{"formula": "Si-O cleavage in Si(OH)3-OPO(OH)2 (cluster model of PSG, water as reactant and solvent)", "case": "associative mechanism, in pure water, 3 extra water molecules treated explicitly", "xc": "DLPNO-CCSD(T)/CBS//B3LYP-D4 plus ωB97M-V/SMD solvation", "remark": "this method missed its lab check", "overall free-energy barrier ΔG‡ (25 °C, largest climb from the reactants or any earlier minimum) [kJ/mol]": 48.7, "lg(k/s⁻¹) per bond from Eyring theory in pure H2O at 25 °C": 4.3}
{"formula": "β-Si3N4", "sg": "P63/m", "case": "silicon self-interstitial, total magnetization (μB): 1 for q = +3, 0 for q = +2, metastable minimum for q = +2", "xc": "DFT-HSE06", "remark": "such values missed their lab check", "Franck–Condon energy EFC in final charge state +3, from the ground-state geometry of initial charge state +2 [eV]": 1.10, "Huang–Rhys factor on the q = +3 potential energy surface, starting from the q = +2 structure": 19, "accepting-mode phonon energy ħΩ for charge state +3, along the +3/+2 configuration coordinate [meV]": 52, "Franck–Condon energy EFC in final charge state +2, from the ground-state geometry of initial charge state +3 [eV]": 1.25, "Huang–Rhys factor on the q = +2 potential energy surface, starting from the q = +3 structure": 25, "accepting-mode phonon energy ħΩ for charge state +2, along the +3/+2 configuration coordinate [meV]": 44}
{"formula": "monoclinic ZrO2", "sg": "P21/c", "case": "C on O's site, charge +3, at a 3-fold site of O, C1 symmetry, local vibrational mode: the highest of 2", "xc": "PBEsol at r2SCAN's lattice", "remark": "its lab check passed, but had no case like this", "ν_harm [1/cm]": 1030}
{"formula": "polar orthorhombic (Pca21) Hf0.5Zr0.5O2 with Si on 6.25% of the cation sites and uncompensated vacancies on 3.12% of the O sites", "case": "stress-free, one quasi-random Hf15Zr15Si2O62 cell, single domain, axis 1 the long one and 3 along the polarization as counted from fluorite", "xc": "r2SCAN+rVV10", "remark": "not checked against measurements; the polar phase is strongly distorted", "elastic stiffness constant C11 [GPa]": 310, "elastic stiffness constant C22 [GPa]": 377, "elastic stiffness constant C33 [GPa]": 382, "elastic stiffness constant C23 [GPa]": 129, "elastic stiffness constant C13 [GPa]": 99, "elastic stiffness constant C12 [GPa]": 125}
{"formula": "interstitial F in a TiN(001)/a-HfO2/TiN(001) stack with an excess of 5.2 O per nm²", "case": "embedded 2.3 Å in the electrode at interface 1, 8.6×10¹³ cm⁻²", "xc": "DFT-HSE06", "remark": "one site in one model; the defect moves or rebonds away from this site; only metastable here; includes a wider rearrangement of the stack; another form of the defect shifts it differently; only its sign was checked against measurements", "electron injection barrier shift (positive = EWF increase) [eV]": -0.22}
{"formula": "amorphous In-Ga-Zn oxide (In:Ga:Zn = 1:2:1)", "case": "In atom (neighbours O at 2.06, 2.07, 2.17 and 2.29 Å; H at 1.77 Å; nearest metal Ga at 3.07 Å; 1.77 Å from the defect) at an O vacancy holding two H (charge 0; as two H on metals; the missing O was bonded to 3 In; nearest metals In at 2.1 Å, In at 2.1 Å, In at 2.1 Å, Ga at 3.2 Å and Zn at 3.7 Å)", "xc": "HSE06 on r2SCAN geometries", "remark": "such values missed their lab check, which had only other elements; a learned potential made the glass", "¹¹⁵In C_Q [MHz]": -278, "EFG tensor asymmetry": 0.75}
{"formula": "otherwise H-covered Si(110)", "case": "reaction Si2H6(g) → SiH3* + SiH3* (dissociative adsorption) at two bonded surface atoms (bare Ge and bare Ge), 1.25 nm² cell", "xc": "transition-state theory on r2SCAN+rVV10", "remark": "this method missed its lab check on barriers", "log10 of the surface reaction rate constant in s⁻¹, starting from the adsorbed state, at 800 °C": 8.2, "log10 of the surface reaction rate constant in s⁻¹, starting from the adsorbed state, at 1000 °C": 8.8}
{"formula": "free-standing (100)-oriented film of polar orthorhombic HfO2 (Pmn21, 8 cation layers thick)", "case": "indices in the a, b, c = 3.4, 5.1, 3.8 Å setting, adsorbate-free", "xc": "r2SCAN+rVV10", "remark": "not checked against measurements", "avg. bond length (cation layer no. 1 from the surface, top/bottom avg.) [Å]": 2.044, "avg. bond length (cation layer no. 2 from the surface, top/bottom avg.) [Å]": 2.130, "avg. bond length (cation layer no. 3 from the surface, top/bottom avg.) [Å]": 2.120, "avg. bond length (cation layer no. 4 from the surface, top/bottom avg.) [Å]": 2.129}
{"formula": "reaction SiC* → C* + Si* on Al-terminated θ-CuAl2(001)", "xc": "optB88-vdW//rev-vdW-DF2", "remark": "the same calculation in rev-vdW-DF2 missed its lab check; the saddle has no imaginary mode on a rigid slab", "forward activation barrier from the adsorbed reactant [eV]": 0.58}
{"formula": "indium zinc oxide (amorphous, 1 In per 2 Zn)", "case": "In atom (neighbours O at 2.11, 2.14, 2.16, 2.20, 2.22 and 2.28 Å; nearest metal Zn at 2.92 Å; 2.82 Å from the defect) at interstitial H (charge 0; as H on metal; nearest metals Zn at 1.7 Å, In at 2.0 Å, Zn at 2.3 Å, In at 2.8 Å and In at 2.9 Å)", "xc": "HSE06 on r2SCAN geometries", "remark": "a learned potential made the glass; the structure isn't a minimum in HSE06; this form is never the stable one in HSE06", "s-projected atomic spin population (PAW sphere) [electrons]": -0.002, "p spin population ρp inside the atom's PAW sphere [electrons]": -0.002, "nd↑ − nd↓ in the atom's PAW sphere [electrons]": -0.001}
{"formula": "a Si dangling bond (backed by one Ge, one O and one Si) near the interface of HfO2/SiO2 on Si0.75Ge0.25(001) strained to Si", "case": "0.6 Å into the Si0.75Ge0.25 from interface 1, the upper (001) face of Si0.75Ge0.25 against SiO2, total charge 0, reaction: Si• + H2S → Si-SH + H", "xc": "RPBE", "remark": "one path at one site in one model; the released atom ends up bonded, not free; not checked against measurements", "reaction energy (negative = exothermic) [eV]": -0.11}
{"formula": "4H-SiC", "sg": "P63mc", "case": "Cl on C's site next to N on C's site, 4H polytype, charge 0, on the C site with 4 Si at 1.88 to 1.90 Å, atom: Si with 1 N at 1.78 Å, 2 C at 1.88 Å and 1 Si at 2.33 Å, 1.8 Å from the defect", "xc": "r2SCAN ΔSCF", "remark": "such values missed their lab check; the frozen core may make Si's shifts 10 to 20% too large", "Si 2p binding energy shift with respect to the corresponding site in the pristine bulk [eV]": -0.13, "Si 2p core-level binding energy shift relative to the average over Si sites in the perfect crystal [eV]": -0.15, "Si 2p BE shift due to initial-state effects, relative to the same lattice site in the pristine bulk [eV]": 0.05, "final-state relaxation contribution to the Si 2p BE shift from the perfect-lattice value at the same site [eV]": -0.18}
{"formula": "hydrogen-terminated silicon (111) surface (one H per topmost atom) after replacing 2.6 hydrogen atoms per square nanometer with fluorine", "case": "recoil ejection of SiF from the surface, single 7.678 eV recoil event, entire SiF fragment knocked perpendicularly away from the surface, initially held by 3 Si–Si bonds with its Si atom 1.62 Å lower than the highest atom, lateral cell area 1.15 nm², 0 K", "xc": "r2SCAN molecular dynamics", "spin magnetic moment within the atom-centered spheres of the SiF at 10.3 fs into the trajectory [μB]": 0.00, "spin magnetic moment within the atom-centered spheres of the SiF at 20.8 fs into the trajectory [μB]": 0.00, "spin magnetic moment within the atom-centered spheres of the SiF at 34.3 fs into the trajectory [μB]": 0.19, "spin magnetic moment within the atom-centered spheres of the SiF at 52.3 fs into the trajectory [μB]": 0.09, "spin magnetic moment within the atom-centered spheres of the SiF at 74.8 fs into the trajectory [μB]": 0.13, "spin magnetic moment within the atom-centered spheres of the SiF at 107.8 fs into the trajectory [μB]": 0.22}
{"formula": "Nb on W's site beside a vacancy of Se in free-standing monolayer 2H-WSe2", "xc": "r2SCAN+rVV10", "remark": "not checked against measurements", "pair binding energy for neutral defects (positive = bound) [eV]": 0.07}
{"formula": "NiCl2(10-14) surface", "case": "reaction Ni* + PEt3(g) → Ni(PEt3)* at a top Ni atom (originally bonded to 5 Cl), cell area 1.44 nm²", "xc": "rev-vdW-DF2//r2SCAN+rVV10", "remark": "not checked against measurements; its electronic state is in doubt", "reaction energy ΔE for taking up the ligand [eV]": -1.78}
{"formula": "RhAl", "sg": "Pm-3m", "case": "antisite aluminum on the rhodium sublattice", "xc": "RPBE + dilute-defect thermodynamics", "remark": "not checked against measurements", "low-temperature effective formation energy at exact stoichiometry [eV]": 2.79}